Simulation summary

formula; space group; theory; result
Pd₂AsTe; P2₁/c, monoclinic; r2SCAN; "4d-projected local density of states at the Fermi level per eV per palladium atom 0.34; 4s-projected local density of states at the Fermi level per eV per arsenic atom 0.082; 4p-projected local density of states at the Fermi level per eV per arsenic atom 0.50; 5s-projected local density of states at the Fermi level per eV per tellurium atom 0.031; 5p-projected local density of states at the Fermi level per eV per tellurium atom 0.52"
Au₅Ba; P6/mmm, hexagonal; r2SCAN; "5d-projected local density of states at the Fermi level per eV per barium atom 0.83; 5d-projected local density of states at the Fermi level per eV per gold atom 0.13"
Au₅Ir₂La₄; P2/m, monoclinic; r2SCAN; "5d-projected local density of states at the Fermi level per eV per lanthanum atom 0.64; 4f-projected local density of states at the Fermi level per eV per lanthanum atom 0.063; 5d-projected local density of states at the Fermi level per eV per iridium atom 0.44; 5d-projected local density of states at the Fermi level per eV per gold atom 0.053"
Mg3Pd2Ga9; Immm; r2SCAN; "4d-projected local density of states at the Fermi level per eV per palladium atom 0.18; 4s-projected local density of states at the Fermi level per eV per gallium atom 0.042; 4p-projected local density of states at the Fermi level per eV per gallium atom 0.23"
LaMg7Ag5; Imm2; r2SCAN; "5d-projected local density of states at the Fermi level per eV per lanthanum atom 2.16; 4f-projected local density of states at the Fermi level per eV per lanthanum atom 0.12; 4d-projected local density of states at the Fermi level per eV per silver atom 0.045"
AlAuSc₂; P4/mmm, tetragonal; r2SCAN; "3d-projected local density of states at the Fermi level per eV per scandium atom 0.72; 5d-projected local density of states at the Fermi level per eV per gold atom 0.13; 3p-projected local density of states at the Fermi level per eV per aluminum atom 0.28"
V₂Sb; I4/mmm, tetragonal; r2SCAN; "3d-projected local density of states at the Fermi level per eV per vanadium atom 0.48; 5s-projected local density of states at the Fermi level per eV per antimony atom 0.006; 5p-projected local density of states at the Fermi level per eV per antimony atom 0.12"
Mn2Se3; C2/m; r2SCAN; "3d-projected local density of states at the Fermi level per eV per manganese atom 0.17; 4p-projected local density of states at the Fermi level per eV per selenium atom 0.30"
SrK₈Po₆; I4̄2m, tetragonal; r2SCAN+rVV10; "4d-projected local density of states at the Fermi level per eV per strontium atom 0.10; 6p-projected local density of states at the Fermi level per eV per polonium atom 0.75"
Sn₂La₅Sb₂; Cmce, orthorhombic; r2SCAN+rVV10; "5d-projected local density of states at the Fermi level per eV per lanthanum atom 1.07; 4f-projected local density of states at the Fermi level per eV per lanthanum atom 0.074; 5s-projected local density of states at the Fermi level per eV per tin atom 0.008; 5p-projected local density of states at the Fermi level per eV per tin atom 0.12; 5s-projected local density of states at the Fermi level per eV per antimony atom 0.009; 5p-projected local density of states at the Fermi level per eV per antimony atom 0.076"
GaPdCa; Pnma, orthorhombic; r2SCAN; "3d-projected local density of states at the Fermi level per eV per calcium atom 0.39; 4d-projected local density of states at the Fermi level per eV per palladium atom 0.23; 4s-projected local density of states at the Fermi level per eV per gallium atom 0.049; 4p-projected local density of states at the Fermi level per eV per gallium atom 0.88"
AgAuTe2; Immm; r2SCAN+rVV10; "4d-projected local density of states at the Fermi level per eV per silver atom 0.070; 5d-projected local density of states at the Fermi level per eV per gold atom 0.10; 5s-projected local density of states at the Fermi level per eV per tellurium atom 0.014; 5p-projected local density of states at the Fermi level per eV per tellurium atom 0.39"
Sn₂YLa₃; Ibam, orthorhombic; r2SCAN; "5d-projected local density of states at the Fermi level per eV per lanthanum atom 0.76; 4f-projected local density of states at the Fermi level per eV per lanthanum atom 0.079; 4d-projected local density of states at the Fermi level per eV per yttrium atom 0.98; 5s-projected local density of states at the Fermi level per eV per tin atom 0.011; 5p-projected local density of states at the Fermi level per eV per tin atom 0.18"
AgPdNi; P4/nmm, tetragonal; r2SCAN; "3d-projected local density of states at the Fermi level per eV per nickel atom 0.77; 4d-projected local density of states at the Fermi level per eV per palladium atom 0.36; 4d-projected local density of states at the Fermi level per eV per silver atom 0.049"
Ni₉CeSi₂; I4₁/amd, tetragonal; r2SCAN; "5d-projected local density of states at the Fermi level per eV per cerium atom 0.37; 4f-projected local density of states at the Fermi level per eV per cerium atom 1.03; 3d-projected local density of states at the Fermi level per eV per nickel atom 0.46; 3p-projected local density of states at the Fermi level per eV per silicon atom 0.20"
BiPd₂BaAs; P2₁/m, monoclinic; r2SCAN; "5d-projected local density of states at the Fermi level per eV per barium atom 0.42; 4d-projected local density of states at the Fermi level per eV per palladium atom 0.35; 6s-projected local density of states at the Fermi level per eV per bismuth atom 0.020; 6p-projected local density of states at the Fermi level per eV per bismuth atom 0.70; 4s-projected local density of states at the Fermi level per eV per arsenic atom 0.060; 4p-projected local density of states at the Fermi level per eV per arsenic atom 0.46"
MgZr2Rh2; P4/mbm; r2SCAN; "4d-projected local density of states at the Fermi level per eV per zirconium atom 1.18; 4d-projected local density of states at the Fermi level per eV per rhodium atom 0.40"
HgPd4F12; I4/mmm; r2SCAN; "5d-projected local density of states at the Fermi level per eV per mercury atom 0.002; 4d-projected local density of states at the Fermi level per eV per palladium atom 0.24; 2p-projected local density of states at the Fermi level per eV per fluorine atom 0.043"
V3ZnC; Cmcm; r2SCAN; "3d-projected local density of states at the Fermi level per eV per vanadium atom 0.96; 3d-projected local density of states at the Fermi level per eV per zinc atom 0.024; 2p-projected local density of states at the Fermi level per eV per carbon atom 0.036"
PbPt₂Yb₂; P4/mbm, tetragonal; r2SCAN; "5d-projected local density of states at the Fermi level per eV per ytterbium atom 0.38; 4f-projected local density of states at the Fermi level per eV per ytterbium atom 1.39; 5d-projected local density of states at the Fermi level per eV per platinum atom 0.33; 6s-projected local density of states at the Fermi level per eV per lead atom 0.036; 6p-projected local density of states at the Fermi level per eV per lead atom 0.80"
PtVNb₂; P4₂/mmc, tetragonal; r2SCAN; "4d-projected local density of states at the Fermi level per eV per niobium atom 0.90; 3d-projected local density of states at the Fermi level per eV per vanadium atom 1.16; 5d-projected local density of states at the Fermi level per eV per platinum atom 0.37"
AuPd₃Ba₂Sb₄; P4̄m2, tetragonal; r2SCAN+rVV10; "5d-projected local density of states at the Fermi level per eV per barium atom 0.39; 4d-projected local density of states at the Fermi level per eV per palladium atom 0.33; 5d-projected local density of states at the Fermi level per eV per gold atom 0.14; 5s-projected local density of states at the Fermi level per eV per antimony atom 0.048; 5p-projected local density of states at the Fermi level per eV per antimony atom 0.56"
ordered Ba₀.₅Ca₀.₅MgAg₂; R3̄m, rhombohedral; r2SCAN; "5d-projected local density of states at the Fermi level per eV per barium atom 0.86; 3d-projected local density of states at the Fermi level per eV per calcium atom 0.45; 4d-projected local density of states at the Fermi level per eV per silver atom 0.027"
ordered LaNiGa₀.₅Al₀.₅; Pm, monoclinic; r2SCAN; "5d-projected local density of states at the Fermi level per eV per lanthanum atom 0.75; 4f-projected local density of states at the Fermi level per eV per lanthanum atom 0.13; 3d-projected local density of states at the Fermi level per eV per nickel atom 0.49; 4s-projected local density of states at the Fermi level per eV per gallium atom 0.044; 4p-projected local density of states at the Fermi level per eV per gallium atom 0.71; 3p-projected local density of states at the Fermi level per eV per aluminum atom 0.65"
Ir₂ScSi₂; I4/mmm, tetragonal; r2SCAN; "3d-projected local density of states at the Fermi level per eV per scandium atom 0.73; 5d-projected local density of states at the Fermi level per eV per iridium atom 0.29; 3p-projected local density of states at the Fermi level per eV per silicon atom 0.18"
AlGa₂Ca₈; Immm, orthorhombic; r2SCAN; "3d-projected local density of states at the Fermi level per eV per calcium atom 0.27; 4s-projected local density of states at the Fermi level per eV per gallium atom 0.003; 4p-projected local density of states at the Fermi level per eV per gallium atom 0.16; 3p-projected local density of states at the Fermi level per eV per aluminum atom 0.18"
FeZr₅Sb₃; P6₃/mcm, hexagonal; r2SCAN; "4d-projected local density of states at the Fermi level per eV per zirconium atom 0.78; 3d-projected local density of states at the Fermi level per eV per iron atom 0.33; 5s-projected local density of states at the Fermi level per eV per antimony atom 0.009; 5p-projected local density of states at the Fermi level per eV per antimony atom 0.089"
ZnCo₂Nb; P4/mmm, tetragonal; r2SCAN; "4d-projected local density of states at the Fermi level per eV per niobium atom 0.71; 3d-projected local density of states at the Fermi level per eV per cobalt atom 0.45; 3d-projected local density of states at the Fermi level per eV per zinc atom 0.010"
ThIn₂HgBr₆; P1, triclinic; r2SCAN+rVV10; "5d-projected local density of states at the Fermi level per eV per mercury atom 0.001; 5s-projected local density of states at the Fermi level per eV per indium atom 0.043; 5p-projected local density of states at the Fermi level per eV per indium atom 0.041; 6d-projected local density of states at the Fermi level per eV per thorium atom 0.005; 5f-projected local density of states at the Fermi level per eV per thorium atom 0.004; 4p-projected local density of states at the Fermi level per eV per bromine atom 0.004"
NiCu4Au; C2/m; r2SCAN; "3d-projected local density of states at the Fermi level per eV per nickel atom 0.74; 3d-projected local density of states at the Fermi level per eV per copper atom 0.13; 5d-projected local density of states at the Fermi level per eV per gold atom 0.097"
ZnCo₂Cr; P4/mmm, tetragonal; r2SCAN; "3d-projected local density of states at the Fermi level per eV per chromium atom 0.88; 3d-projected local density of states at the Fermi level per eV per cobalt atom 0.54; 3d-projected local density of states at the Fermi level per eV per zinc atom 0.021"
Y5Al4; P21/c; r2SCAN; "4d-projected local density of states at the Fermi level per eV per yttrium atom 0.82; 3p-projected local density of states at the Fermi level per eV per aluminum atom 0.59"